{"compound": "nitrogen substituting for oxygen in amorphous indium gallium zinc oxide (In:Ga:Zn = 5:1:6)", "system": "nearest neighbors of the original O atom: Zn (1.99 Å), In (2.05 Å), Zn (2.12 Å), In (2.31 Å)", "method": "HISS", "remark": "a learned potential made the glass; not checked against measurements, and a related check on crystals missed; a single hole may be bound too weakly; one site in one model", "(1+/0) charge transition level below the CBM [eV]": 1.92, "(0/1-) charge transition level below the CBM [eV]": 0.23, "(1+/0) charge transition level above the VBM [eV]": 1.19, "(0/1-) charge transition level above the VBM [eV]": 2.88}
{"compound": "nitrogen substituting for oxygen in amorphous indium gallium zinc oxide (In:Ga:Zn = 1:2:1)", "system": "first shell of the O site before the defect is introduced: Ga at 1.86 Å, In at 2.06 and 2.16 Å", "method": "DFT (r2SCAN)", "remark": "a learned potential made the glass; not checked against measurements, and a related check on crystals missed; a single hole may be bound too weakly; one site in one model; may include the glass's own relaxation", "(1+/0) charge transition level below the CBM [eV]": 0.92, "(0/1-) charge transition level below the CBM [eV]": 0.46, "(1+/0) charge transition level above the VBM [eV]": 0.64, "(0/1-) charge transition level above the VBM [eV]": 1.11}
{"compound": "interstitial H in amorphous In-Ga-Zn oxide (In:Ga:Zn = 10:1:1)", "system": "177-atom sample no. 2", "method": "HSE06 (relaxed in HSE06)", "remark": "a learned potential made the glass; not checked against measurements; the RPA puts such levels lower in energy", "level depth EC − ε(+1/-1) with each charge at its own most stable site (charge -1 limited to the hydride form) [eV]": -1.24, "E_CBM − ε(+1/-1), each charge state in its own ground-state site [eV]": -1.24}
{"compound": "amorphous indium gallium zinc oxide (In:Ga:Zn = 2:1:1 in atomic ratio) with interstitial oxygen", "system": "site hosting a peroxide anion at net defect charge 0, cation–O distances 2.09 Å (Ga) and 2.29 Å (In) for one atom, 2.18 and 2.19 Å (both In) for the other", "method": "HSE06 (relaxed in HSE06)", "remark": "a learned potential made the glass; not checked against measurements, and a related check on crystals missed; the RPA puts such levels lower in energy; one site in one model", "(0/2-) charge transition level below the CBM [eV]": 0.82}
{"compound": "amorphous indium gallium zinc oxide (In:Ga:Zn = 2:1:2 in atomic ratio) with interstitial hydrogen", "system": "site-averaged", "method": "HSE06 (relaxed in HSE06)", "remark": "a learned potential made the glass; not checked against measurements; the RPA puts such levels lower in energy", "level depth EC − ε(+1/-1) with charge -1 limited to the hydride form [eV]": -1.02}
{"compound": "Cl on O's site in amorphous In-Ga-Zn oxide (In:Ga:Zn = 2:2:1)", "system": "at an O site originally bonded to Ga at 1.86 Å, In at 2.09 Å, In at 2.23 Å", "method": "hybrid DFT (HSE06)", "remark": "a learned potential made the glass; not checked against measurements; one site in one model; the ion has left its site, so it's more like an interstitial near a neutral vacancy", "(1+/1-) charge transition level below the CBM [eV]": -0.51}
{"compound": "Cl dopant at the O site of amorphous In-Ga-O with cation ratio In:Ga = 1:2", "system": "on a threefold-coordinated O site with Ga neighbors at 1.87, 1.88 and 2.04 Å in the pristine host", "method": "DFT (r2SCAN)", "remark": "a learned potential made the glass; not checked against measurements; one site in one model", "(1+/1-) charge transition level below the CBM [eV]": -0.91}
{"compound": "N dopant at the O site of amorphous In-Zn-O with cation ratio In:Zn = 1:5", "system": "site: O, original first shell: 3 Zn at 1.90/1.91/1.92 Å + 1 In at 2.30 Å", "method": "hybrid DFT (HSE06)", "remark": "a learned potential made the glass; not checked against measurements, and a related check on crystals missed; the RPA puts such levels lower in energy; one site in one model; may include the glass's own relaxation", "(1+/1-) charge transition level below the CBM [eV]": 0.87}
{"compound": "oxygen vacancy in amorphous gallium–zinc oxide (Ga:Zn atomic ratio 1:5)", "system": "site-averaged, N = 10, O-site neighbors: 4 Zn", "method": "hybrid DFT (HSE06)", "remark": "a learned potential made the glass; not checked against measurements; the RPA puts such levels lower in energy", "(2+/0) charge transition level below the CBM [eV]": 0.42, "+2/0 defect level depth below the conduction band edge (positive = below EC), after any hop to a lower-energy site in each charge state [eV]": 0.15, "+2/0 transition level below the conduction band, with both charges kept at one site [eV]": 0.46}
{"compound": "N on O's site in amorphous In-Zn oxide (In:Zn = 1:3)", "system": "at an O site originally bonded to Zn at 1.93 Å, Zn at 1.96 Å, In at 2.17 Å, Zn at 2.19 Å", "method": "HISS", "remark": "a learned potential made the glass; not checked against measurements, and a related check on crystals missed; a single hole may be bound too weakly; one site in one model", "(1+/0) charge transition level below the CBM [eV]": 0.98, "(0/1-) charge transition level below the CBM [eV]": 0.83, "(1+/0) charge transition level above the VBM [eV]": 1.98, "(0/1-) charge transition level above the VBM [eV]": 2.13}
{"compound": "oxygen vacancy in amorphous indium–zinc oxide (In:Zn atomic ratio 1:1)", "system": "162-atom model no. 2", "method": "DFT (r2SCAN)", "remark": "a learned potential made the glass; not checked against measurements; the RPA puts such levels lower in energy", "E_CBM − ε(+2/0), each charge state in its own ground-state site [eV]": -0.43}
{"compound": "N on O's site in amorphous In-Ga-Zn oxide (In:Ga:Zn = 1:3:2)", "system": "at an O site originally bonded to Ga at 1.84 Å, Zn at 1.89 Å, In at 2.16 Å", "method": "DD-PBE0", "remark": "a learned potential made the glass; not checked against measurements, and a related check on crystals missed; one site in one model; may include the glass's own relaxation", "(1+/1-) charge transition level below the CBM [eV]": 1.59, "(1+/1-) charge transition level above the VBM [eV]": 2.33}
{"compound": "interstitial H in amorphous Ga-Zn oxide (Ga:Zn = 1:1)", "system": "mean over sites", "method": "DFT (r2SCAN)", "remark": "a learned potential made the glass; not checked against measurements; the RPA puts such levels lower in energy; some of its traps are shallow in r2SCAN, and may ionise in a larger cell", "(1+/1-) charge transition level below the CBM [eV]": -0.45, "+1/-1 defect level depth below the conduction band edge (positive = below EC), after any hop to a lower-energy site in each charge state [eV]": -0.45}
{"compound": "fluorine substituting for oxygen in amorphous indium gallium zinc oxide (In:Ga:Zn = 2:1:3)", "system": "at an O site with original Zn–O bonds of 1.98 and 2.08 Å and In–O bonds of 2.17 and 2.22 Å", "method": "DD-PBE0", "remark": "a learned potential made the glass; not checked against measurements; one site in one model", "(1+/1-) charge transition level below the CBM [eV]": -0.86}
{"compound": "N_O in a-In2O3", "system": "mean over 8 sites with 4 In around the replaced O", "method": "hybrid DFT (HSE06)", "remark": "a learned potential made the glass; not checked against measurements, and a related check on crystals missed; a single hole may be bound too weakly", "(1+/0) charge transition level below the CBM [eV]": 0.07, "(0/1-) charge transition level below the CBM [eV]": 0.53, "(1+/0) charge transition level above the VBM [eV]": 1.93, "(0/1-) charge transition level above the VBM [eV]": 1.46}
{"compound": "nitrogen substituting for oxygen in amorphous indium gallium zinc oxide (In:Ga:Zn = 3:1:1)", "system": "on a threefold-coordinated O site with In neighbors at 2.03, 2.06 and 2.09 Å in the pristine host", "method": "HISS", "remark": "a learned potential made the glass; not checked against measurements, and a related check on crystals missed; a single hole may be bound too weakly; one site in one model", "(1+/0) charge transition level below the CBM [eV]": 0.65, "(0/1-) charge transition level below the CBM [eV]": 0.55, "(1+/0) charge transition level above the VBM [eV]": 2.36, "(0/1-) charge transition level above the VBM [eV]": 2.46}
{"compound": "O_i in a-In-Zn-O (In:Zn = 1:2)", "system": "peroxide configuration when the defect charge is 0, one O coordinated to In at 2.23 and 2.32 Å, the other to In at 2.19, 2.29 and 2.41 Å", "method": "DFT (r2SCAN)", "remark": "a learned potential made the glass; not checked against measurements, and a related check on crystals missed; the RPA puts such levels lower in energy; one site in one model", "(0/2-) charge transition level below the CBM [eV]": 0.58}
{"compound": "N_O defect in melt-quenched amorphous InGaZnO4 (quench rate: 270 K/ps)", "system": "at an O site with original Ga–O bonds of 1.83 and 1.99 Å and In–O bonds of 2.21 and 2.45 Å", "method": "hybrid DFT (HSE06)", "remark": "a learned potential made the glass; not checked against measurements, and a related check on crystals missed; a single hole may be bound too weakly; one site in one model; may include the glass's own relaxation", "(1+/0) charge transition level below the CBM [eV]": 1.00, "(0/1-) charge transition level below the CBM [eV]": 1.14, "(1+/0) charge transition level above the VBM [eV]": 1.33, "(0/1-) charge transition level above the VBM [eV]": 1.19}
{"compound": "amorphous indium gallium zinc oxide (In:Ga:Zn = 3:2:1 in atomic ratio) with interstitial hydrogen", "system": "site-averaged", "method": "DD-PBE0", "remark": "a learned potential made the glass; not checked against measurements; some of its traps are shallow in r2SCAN, and may ionise in a larger cell", "(1+/1-) charge transition level below the CBM [eV]": -0.43, "+1/-1 defect level depth below the conduction band edge (positive = below EC), after any hop to a lower-energy site in each charge state [eV]": -0.43}
{"compound": "O_i in a-In-Ga-O (In:Ga = 2:1)", "system": "site hosting a peroxide anion at net defect charge 0, cation–O distances 1.90 Å (Ga) and 2.28 Å (In) for one atom, 1.89 Å (Ga) and 2.48 Å (In) for the other", "method": "HISS", "remark": "a learned potential made the glass; not checked against measurements, and a related check on crystals missed; one site in one model", "(0/2-) charge transition level below the CBM [eV]": 1.03, "(0/2-) charge transition level above the VBM [eV]": 2.28}
{"compound": "Cl-for-N substitution in a suspended h-BN monolayer", "method": "r2SCAN+rVV10 + spin-orbit coupling", "remark": "the conduction band edge is a weakly bound state; such values missed their lab check", "(2+/1+) charge transition level below the CBM [eV]": 5.96, "(1+/0) charge transition level below the CBM [eV]": 5.47, "(0/1-) charge transition level below the CBM [eV]": 0.42}
{"compound": "N_O in a-Ga2O3", "system": "on a threefold-coordinated O site with Ga neighbors at 1.86, 1.86 and 1.91 Å in the pristine host", "method": "DD-PBE0", "remark": "a learned potential made the glass; not checked against measurements, and a related check on crystals missed; a single hole may be bound too weakly; one site in one model", "(0/1-) charge transition level below the CBM [eV]": 2.34, "(0/1-) charge transition level above the VBM [eV]": 2.64}
{"compound": "interstitial O2 molecule in amorphous In-Ga-Zn oxide (In:Ga:Zn = 1:4:1)", "system": "site: beside a void, form at q = 0: triplet O2, metal bonds: none on either O", "method": "hybrid DFT (HSE06)", "remark": "a learned potential made the glass; not checked against measurements, and a related check on crystals missed; one site in one model", "(0/2-) charge transition level below the CBM [eV]": 0.36, "(0/1-) charge transition level below the CBM [eV]": 0.10, "(1-/2-) charge transition level below the CBM [eV]": 0.61}
{"compound": "nitrogen substituting for oxygen in amorphous indium gallium zinc oxide (In:Ga:Zn = 1:1:2)", "system": "O site, d(Ga–O) = 1.79, 1.85 Å and d(Zn–O) = 1.94 Å in the defect-free cell", "method": "HISS", "remark": "a learned potential made the glass; not checked against measurements, and a related check on crystals missed; one site in one model", "(1+/1-) charge transition level below the CBM [eV]": 1.26, "(1+/1-) charge transition level above the VBM [eV]": 2.16}
{"compound": "O_i in a-Ga-Zn-O (Ga:Zn = 2:1)", "system": "at a site where it rests at charge 0 as a peroxide ion, with O bonded to Ga at 1.92 Å, Zn at 1.96 Å, and O bonded to Ga at 1.87 Å", "method": "DD-PBE0", "remark": "a learned potential made the glass; not checked against measurements, and a related check on crystals missed; one site in one model", "(0/2-) charge transition level below the CBM [eV]": 2.43, "(0/2-) charge transition level above the VBM [eV]": 1.66}
{"compound": "O_i in a-In-Ga-O (In:Ga = 1:1)", "system": "at a site where it rests at charge 0 as a peroxide ion, with O bonded to Ga at 1.93 Å, and O bonded to Ga at 1.87 Å, Ga at 1.91 Å", "method": "hybrid DFT (HSE06)", "remark": "a learned potential made the glass; not checked against measurements, and a related check on crystals missed; the RPA puts such levels lower in energy; one site in one model", "(0/2-) charge transition level below the CBM [eV]": 0.99}
{"compound": "O-site vacancy in amorphous quaternary In–Ga–Zn–O, In:Ga:Zn = 1:1:4", "system": "156-atom model no. 4", "method": "HISS", "remark": "a learned potential made the glass; not checked against measurements; corrected for the glass's own relaxation", "E_CBM − ε(+2/0), each charge state in its own ground-state site [eV]": 0.27}
{"compound": "interstitial H in amorphous In-Zn oxide (In:Zn = 2:1)", "system": "168-atom sample no. 6", "method": "DD-PBE0", "remark": "a learned potential made the glass; not checked against measurements", "level depth EC − ε(+1/-1) with each charge at its own most stable site (charge -1 limited to the hydride form) [eV]": -0.94, "E_CBM − ε(+1/-1), each charge state in its own ground-state site [eV]": -0.59}
{"compound": "interstitial O2 in amorphous Ga-Zn-O (Ga:Zn = 1:2)", "system": "site: beside a void, form at q = 0: triplet O2, metal bonds: none on either O", "method": "hybrid DFT (HSE06)", "remark": "a learned potential made the glass; not checked against measurements, and a related check on crystals missed; one site in one model; includes a lasting rearrangement of the glass", "(0/1-) charge transition level below the CBM [eV]": 0.48, "(1-/2-) charge transition level below the CBM [eV]": 0.75}
{"compound": "interstitial H in amorphous In-Ga-Zn oxide (In:Ga:Zn = 5:1:3)", "system": "168-atom sample no. 2", "method": "HISS", "remark": "a learned potential made the glass; not checked against measurements", "level depth EC − ε(+1/-1) with each charge at its own most stable site (charge -1 limited to the hydride form) [eV]": -0.60, "E_CBM − ε(+1/-1), each charge state in its own ground-state site [eV]": -0.40}
{"compound": "fluorine substituting for oxygen in amorphous indium gallium zinc oxide (In:Ga:Zn = 3:1:2)", "system": "O site, d(Zn–O) = 1.93, 1.94 Å and d(In–O) = 2.05 Å in the defect-free cell", "method": "hybrid DFT (HSE06)", "remark": "a learned potential made the glass; not checked against measurements; one site in one model; in a larger cell the conduction band may take its electrons", "(1+/1-) charge transition level below the CBM [eV]": -0.93}
{"compound": "an interstitial O2 molecule in amorphous In-Ga oxide (In:Ga = 1:5)", "system": "at a site beside a void where it rests at charge 0 as a triplet O2 molecule, with O bonded to no metal, and O bonded to no metal", "method": "HSE06 (relaxed in HSE06)", "remark": "a learned potential made the glass; not checked against measurements, and a related check on crystals missed; one site in one model; includes a lasting rearrangement of the glass", "(0/2-) charge transition level below the CBM [eV]": 0.92, "(1-/2-) charge transition level below the CBM [eV]": 0.75}